DFT results

Within r²SCAN, CeAgOS (P4/nmm) is found to have a calculated VBM–CBM gap of 0.00 eV.
hcp Ag (P63/mmc) was studied in PBEsol, where its bulk modulus K equals 118 GPa. In the lab, Ag (Fm-3m) shows a bulk modulus of 103.6 GPa (single crystal, from (C11+2C12)/3, ultrasonic).